DFT results

An O atom (bonded to 1 Ga and 3 Zn; 2.77 Å from the defect) at interstitial H (charge -1; as a hydroxyl; nearest metals Zn at 2.4 Å, Zn at 2.4 Å, Zn at 2.4 Å, Zn at 2.9 Å and Zn at 3.0 Å) in amorphous InGaZnO4 was studied in HSE06 on r2SCAN geometries (remark: such values missed their lab check; a learned potential made the glass; metals trap two of the electrons, and in HSE06 such forms are almost never as stable as charge +1; includes a lasting rearrangement of the glass), where its ¹⁷O QCC (C_Q) equals 3.19 MHz.

An O atom (bonded to 1 Ga and 2 Zn; to 1 Ga and 3 Zn without the defect; 3.86 Å from the defect) at interstitial H (charge -1; as a hydroxyl; nearest metals Zn at 2.5 Å, Zn at 2.7 Å, Zn at 2.8 Å, Ga at 2.9 Å and Ga at 3.0 Å) in amorphous Ga-Zn oxide (Ga:Zn = 1:2) was studied in HSE06 on r2SCAN geometries (remark: such values missed their lab check; a learned potential made the glass; it may ionize in a larger cell; metals trap two of the electrons, and in HSE06 such forms are almost never as stable as charge +1), where its ¹⁷O QCC (C_Q) equals 4.70 MHz.

An O atom (bonded to 2 In and 1 Zn at 1.95 to 2.16 Å) in a-InGaZnO (In:Ga:Zn = 2:1:1) (pristine structure from quench run 3) was studied in r2SCAN with semicore states (remark: such values missed their lab check; a learned potential made the glass), where its ¹⁷O QCC (C_Q) equals 2.10 MHz.

An O atom (bonded to 4 In and 1 Ga; to 3 In and 1 Ga without the defect; 3.34 Å from the defect) at interstitial H (charge -1; as a hydroxyl; nearest metals Ga at 2.5 Å, In at 2.7 Å, In at 3.0 Å, In at 3.0 Å and In at 3.3 Å) in a-InGaZnO (In:Ga:Zn = 3:1:1) was studied in r²SCAN (remark: such values missed their lab check; a learned potential made the glass; it may ionize in a larger cell; metals trap two of the electrons, and in HSE06 such forms are almost never as stable as charge +1; includes a lasting rearrangement of the glass; the sign means little, as η is near 1), where its ¹⁷O QCC (C_Q) equals -1.75 MHz and its quadrupolar asymmetry equals 0.98.

An O atom (of a hydroxyl; neighbours In at 2.25 Å (which has 6 O), In at 2.25 Å (6 O), In at 2.45 Å (5 O); H at 0.987 Å; 0.99 Å from the defect) at an O vacancy holding two H (charge +2; as one H on metal and a hydroxyl; the missing O was bonded to 3 In; nearest metals In at 2.1 Å, In at 2.1 Å, In at 2.3 Å, In at 3.4 Å and In at 3.6 Å) in amorphous oxide of In and Zn in the atomic ratio 5:1 was studied in HSE06 on r2SCAN geometries (remark: such values missed their lab check; a learned potential made the glass; includes a lasting rearrangement of the glass), where its ¹⁷O QCC (C_Q) equals -5.67 MHz and its quadrupolar asymmetry equals 0.86.

An O atom (bonded to 3 In; 3.27 Å from the defect) at an O vacancy holding two H (charge 0; as two H on metals; the missing O was bonded to 4 In; nearest metals In at 1.9 Å, In at 2.2 Å, In at 2.4 Å, In at 2.4 Å and Ga at 3.4 Å) in amorphous In-Ga-Zn oxide (In:Ga:Zn = 3:1:2) was studied in LAK on r2SCAN geometries (remark: such values missed their lab check; a learned potential made the glass), where its ¹⁷O QCC (C_Q) equals 5.43 MHz.

Within r²SCAN, an O atom (bonded to 2 In and 1 Zn; 3.98 Å from the defect) at an O vacancy holding one H (charge -1; as H on metal; the missing O was bonded to 3 In; nearest metals In at 1.5 Å, In at 2.1 Å, In at 2.4 Å, Zn at 2.4 Å and In at 3.6 Å) in amorphous In-Zn oxide (In:Zn = 2:1) (remark: such values missed their lab check; a learned potential made the glass; it may ionize in a larger cell; metals trap two of the electrons, and in HSE06 such forms are almost never as stable as charge +1; includes a lasting rearrangement of the glass) is found to have a ¹⁷O QCC (C_Q) of -3.73 MHz and a quadrupolar asymmetry of 0.61.

Within r²SCAN, an O atom (bonded to 3 In and 1 Zn; 3.32 Å from the defect) at an O vacancy holding one H (charge -1; as H on metal; the missing O was bonded to 2 In and 1 Zn; nearest metals In at 1.9 Å, Zn at 2.1 Å, In at 2.2 Å, In at 3.2 Å and Zn at 3.6 Å) in amorphous oxide of In and Zn in the atomic ratio 1:1 (remark: such values missed their lab check; a learned potential made the glass; the structure isn't a minimum in HSE06; it may ionize in a larger cell; metals trap two of the electrons, and in HSE06 such forms are almost never as stable as charge +1) is found to have a ¹⁷O QCC (C_Q) of -2.71 MHz and a quadrupolar asymmetry of 0.52.

Within r²SCAN, an O atom (bonded to 2 In, 1 Ga and 1 Zn; 2.83 Å from the defect) at interstitial H (charge -1; as a hydroxyl; nearest metals Zn at 2.3 Å, In at 2.5 Å, In at 2.6 Å, In at 2.6 Å and In at 2.8 Å) in a-InGaZnO (In:Ga:Zn = 4:1:1) (remark: such values missed their lab check; a learned potential made the glass; it may ionize in a larger cell; metals trap two of the electrons, and in HSE06 such forms are almost never as stable as charge +1) is found to have a ¹⁷O QCC (C_Q) of -2.55 MHz and a quadrupolar asymmetry of 0.31.

Within LAK on r2SCAN geometries, an O atom (bonded to 4 In; 3.79 Å from the defect) at interstitial H (charge -1; as a hydroxyl; nearest metals In at 2.6 Å, Zn at 2.6 Å, In at 2.7 Å, In at 2.8 Å and Zn at 2.9 Å) in a-InGaZnO (In:Ga:Zn = 10:1:1) (remark: such values missed their lab check; a learned potential made the glass; it may ionize in a larger cell; metals trap two of the electrons, and in HSE06 such forms are almost never as stable as charge +1) is found to have a ¹⁷O QCC (C_Q) of 2.06 MHz.

Within r²SCAN, an O atom (neighbours Ga at 1.95 Å (which has 4 O), In at 2.22 Å (5 O), In at 2.25 Å (6 O), In at 2.47 Å (5 O); 3.87 Å from the defect) at interstitial H (charge -1; as H on metal; nearest metals Ga at 1.5 Å, Ga at 1.9 Å, Ga at 3.1 Å, Ga at 3.6 Å and In at 3.8 Å) in a-InGaZnO (In:Ga:Zn = 2:3:1) (remark: such values missed their lab check; a learned potential made the glass; usually not the lowest form at this charge; includes a lasting rearrangement of the glass) is found to have a ¹⁷O QCC (C_Q) of 2.54 MHz and a quadrupolar asymmetry of 0.46.

An O atom (neighbours Ga at 1.87 Å (which has 4 O), Zn at 1.88 Å (3 O), Zn at 1.91 Å (4 O); 2.86 Å from the defect) at an O vacancy (charge +2; the missing O was bonded to 2 In and 2 Zn; nearest metals In at 2.4 Å, Zn at 2.5 Å, Zn at 2.5 Å, In at 2.7 Å and Zn at 3.0 Å) in a-InGaZnO (In:Ga:Zn = 5:1:3) was studied in LAK on r2SCAN geometries (remark: such values missed their lab check; a learned potential made the glass), where its ¹⁷O QCC (C_Q) equals 5.13 MHz and its quadrupolar asymmetry equals 0.39.

Within HSE06 on r2SCAN geometries, an O atom (bonded to 3 Ga; 2.91 Å from the defect) at an O vacancy (charge 0; the missing O was bonded to 3 Ga; nearest metals Ga at 1.4 Å, Ga at 1.6 Å, Ga at 2.3 Å, Ga at 3.4 Å and Zn at 3.4 Å) in amorphous oxide of Ga and Zn in the atomic ratio 2:1 (remark: such values missed their lab check; a learned potential made the glass) is found to have a ¹⁷O QCC (C_Q) of 5.49 MHz.

An O atom (bonded to 3 In; to 4 In without the defect; 2.05 Å from the defect) at an O vacancy (charge 0; the missing O was bonded to 4 In; nearest metals In at 1.8 Å, In at 2.2 Å, In at 2.3 Å, In at 2.4 Å and Ga at 3.6 Å) in amorphous oxide of In and Ga in the atomic ratio 3:1 was studied in r²SCAN (remark: such values missed their lab check; a learned potential made the glass; the sign means little, as η is near 1), where its ¹⁷O QCC (C_Q) equals -3.92 MHz and its quadrupolar asymmetry equals 0.91.

Within LAK on r2SCAN geometries, an O atom (bonded to 1 In, 1 Ga and 1 Zn at 1.83 to 2.13 Å) (the lower in coupling of 2 such) in a-InGaZnO (In:Ga:Zn = 2:2:1) (pristine structure from quench run 1) (remark: such values missed their lab check; a learned potential made the glass) is found to have a ¹⁷O QCC (C_Q) of 4.95 MHz.

Within LAK on r2SCAN geometries, an O atom (bonded to 2 In and 2 Zn at 2.01 to 2.31 Å) in a-InGaZnO (In:Ga:Zn = 1:1:2) (pristine structure from quench run 4) (remark: such values missed their lab check; a learned potential made the glass; the sign means little, as η is near 1) is found to have a ¹⁷O QCC (C_Q) of -2.94 MHz.

An O atom (bonded to 3 In at 2.03 to 2.13 Å) (the highest in coupling of 3 such) in amorphous In2O3 (defect-free, quenched sample 4) was studied in r²SCAN (remark: such values missed their lab check; a learned potential made the glass), where its ¹⁷O QCC (C_Q) equals 5.98 MHz and its quadrupolar asymmetry equals 0.34.

Within LAK on r2SCAN geometries, an O atom (neighbours Ga at 1.82 Å (which has 4 O), Ga at 1.91 Å (5 O), Ga at 1.93 Å (5 O); 2.64 Å from the defect) at an O vacancy (charge +2; the missing O was bonded to 3 Ga; nearest metals Ga at 2.6 Å, Ga at 2.8 Å, Ga at 2.8 Å, Ga at 3.0 Å and Ga at 3.2 Å) in amorphous Ga2O3 (remark: such values missed their lab check; a learned potential made the glass) is found to have a ¹⁷O QCC (C_Q) of 4.51 MHz and a quadrupolar asymmetry of 0.16.

Within r²SCAN, an O atom (bonded to 1 In and 3 Zn; 3.85 Å from the defect) at interstitial H (charge +1; as a hydroxyl; nearest metals Zn at 2.4 Å, Zn at 2.5 Å, In at 2.5 Å, Zn at 2.5 Å and Ga at 2.6 Å) in a-InGaZnO (In:Ga:Zn = 5:1:6) (remark: such values missed their lab check; a learned potential made the glass) is found to have a ¹⁷O QCC (C_Q) of -1.89 MHz and a quadrupolar asymmetry of 0.50.

Within r²SCAN, an O atom (bonded to 4 In; to 3 In without the defect; 2.75 Å from the defect) at interstitial H (charge +1; as a hydroxyl; nearest metals In at 2.7 Å, Ga at 2.7 Å, In at 2.7 Å, Ga at 2.8 Å and In at 2.9 Å) in amorphous oxide of In and Ga in the atomic ratio 1:1 (remark: such values missed their lab check; a learned potential made the glass; includes a lasting rearrangement of the glass) is found to have a ¹⁷O QCC (C_Q) of 0.88 MHz and a quadrupolar asymmetry of 0.19.

An O atom (bonded to 2 In and 1 Ga at 1.84 to 2.24 Å) in a-InGaZnO (In:Ga:Zn = 1:4:1) (pristine structure from quench run 1) was studied in r2SCAN with semicore states (remark: such values missed their lab check; a learned potential made the glass), where its ¹⁷O QCC (C_Q) equals 5.40 MHz.

Within HSE06 on r2SCAN geometries, an O atom (bonded to 3 In and 1 Zn; 3.92 Å from the defect) at interstitial H (charge -1; as H on metal; nearest metals In at 1.8 Å, In at 2.0 Å, In at 3.0 Å, Ga at 3.0 Å and Zn at 3.2 Å) in amorphous In-Ga-Zn oxide (In:Ga:Zn = 2:1:2) (remark: such values missed their lab check; a learned potential made the glass; usually not the lowest form at this charge) is found to have a ¹⁷O QCC (C_Q) of 4.03 MHz.